[HSE06 on r²SCAN geometries] amorphous GaZnO_x (Ga/Zn = 5/1), O atom (bonded to 3 Ga and 1 Zn at 1.86 to 2.10 Å), quenched sample no. 8, free of defects (remark: such values missed their lab check; a learned potential made the glass): NQCC C_Q for ¹⁷O = -3.56 MHz
[DD-PBE0 on HSE06 geometries] monoclinic ZrO2, Ta–Ca defect pair (Ta(Zr)–Ca(Zr)), charge -2, spin 1/2, about C1 symmetry, nucleus: Ta with 7 O at 1.97 to 2.25 Å, part of the defect and with the most spin (remark: transition-metal guests' couplings missed their lab check; the orbital term is left out, and may be large; the isotropic part lacks core polarization): A_dip(¹⁸¹Ta) (A∥ = A_iso + 2A_dip) = -66.2 MHz
[harmonic transition-state theory on RPBE//rev-vdW-DF2] reaction RuO(Cp)* → RuO* + (Cp)* on Ru(10-15) (remark: an adsorbate's ring lies on the surface, and has nearly left its metal; the barrier may be too low, as DFT didn't follow the whole path): log10 kf(200 °C) in s⁻¹ = 9.0, log10 kf(300 °C) in s⁻¹ = 9.7, log10 kf(400 °C) in s⁻¹ = 10.2
[r²SCAN+rVV10] (101)-oriented alpha-cristobalite SiO2 with 4.9 Q3 Si-OH surface sites per nm², band of the symmetric N-C stretch of CH3 bonded to N (2 modes per cell) at the reacting site before the step O-Hf(C5H5)(NMe2)2* → O-HfH(C5H5)(NMe2)* + MeN=CH2 (earlier: HfCp(NMe2)3 binds at O-H and loses NMe2 as HNMe2), simulation cell of 1.6 nm² (remark: such values missed their lab check in r2SCAN+rVV10): lowest harmonic normal-mode frequency within the band = 937 cm^-1, harmonic wavenumber of the highest mode in the band = 963 cm^-1, harmonic infrared absorption frequency for surface-normal polarisation = 938 cm^-1, IR frequency in the harmonic approximation, with the E-field along the surface = 948 cm^-1
[r²SCAN with half a core hole] amorphous In-Ga-Zn oxide (In:Ga:Zn = 2:1:1), O atom (neighbours Ga at 1.85 Å (which has 4 O), Zn at 1.99 Å (4 O), In at 2.07 Å (4 O); 2.1 Å from the defect) at an O vacancy (charge +2; the missing O was bonded to 2 In and 1 Zn; nearest metals In at 2.5 Å, In at 2.5 Å, Zn at 2.6 Å, Ga at 2.7 Å and Ga at 3.4 Å) (remark: such values missed their lab check; a learned potential made the glass): defect-induced shift of the same atom's O K-edge onset = -0.02 eV, defect-induced shift of the same atom's O K-edge absorption centroid = 0.26 eV
[TASK] an O vacancy with added 2 H near the interface of amorphous La2O3 on amorphous HfO2, 0.5 Å into the amorphous HfO2 from interface 1 (remark: one site in one model; a metastable level in HSE06; the same calculation in HSE06 missed its lab check): (0/-1) charge transition level above the VBM of amorphous La2O3 = 3.74 eV
[r²SCAN on HSE06 geometries] HfO2 in Pca21, #29, Zr–Ti defect pair (Zr(Hf)–Ti(Hf)), charge -2, spin 1, about C1 symmetry, nucleus: O with 1 Zr at 2.04 Å and 2 Hf at 2.10 to 2.14 Å, 3.56 Å from the atom with the most spin (remark: the electron may be partly the host's own): CQ(¹⁷O) = 1.28 MHz, Voronoi spin population of the atom = 0.014 electrons
[DFT (r2SCAN)] TaN in P-62m, #189, one excess Cd atom, on a N site, having kicked out the N atom: net Bader charge of cadmium = -0.50 e, Cd site moment, m(Cd) = 0 μ_B, relaxation volume = 23.4 Å3, closest Cd-N contact = 2.14 Å, closest Cd-Ta contact = 2.41 Å
[DFT (r2SCAN)] Si in Fd-3m, O on Si's site at the Frank partial of interstitial type, Burgers vector 1/3⟨111⟩, line along ⟨110⟩, fault plane (111), core structure: 5/7 ring, with every atom fourfold, one defect per 15.4 Å of line (remark: this method missed its lab check): defect–dislocation binding energy for q = 0, positive for attraction = 2.14 eV
[PBE0-D3(BJ)//ωB97X-D3(BJ)] gaseous MgCl(NiPr2), name: chloro(diisopropylamido)magnesium (remark: not checked against measurements): vertical ionisation energy (VIE) = 7.39 eV, adiabatic IE = 7.15 eV, EA_adiab = 0.60 eV, vertical detachment energy of the anion = 1.57 eV
[r²SCAN+rVV10] Al2O3 (amorphous, 7.2 surface F per nm²), F atom (bonded to 2 Al of the surface; F-surface Al 1.90 to 1.91 Å) of reacted F2 (split into 2 × F (on Al)), 0.90 nm⁻² coverage (remark: one small patch, and a learned potential made the glass; the surface is metastable, as it has a lower form; other products may be lower): Δz above the uppermost heavy atom of the adsorbate-free surface = -1.5 Å
[hybrid DFT (HSE06)] beta-Ga2O3, Ga-site Re, Ga site with O coordination number 6 and average bond distance 2.00 Å, supercell moment 1 μB for charge +3, 2 μB for charge +2 (remark: such values missed their lab check): ΔE_rel at q = +3, initial geometry q = +2 = 0.97 eV, Huang–Rhys factor on the q = +3 potential energy surface, starting from the q = +2 structure = 23, effective phonon energy ħΩ in charge state +3, along the +3/+2 configuration coordinate = 35 meV, ΔE_rel at q = +2, initial geometry q = +3 = 1.03 eV, Huang–Rhys factor on the q = +2 potential energy surface, starting from the q = +3 structure = 24, effective phonon energy ħΩ in charge state +2, along the +3/+2 configuration coordinate = 36 meV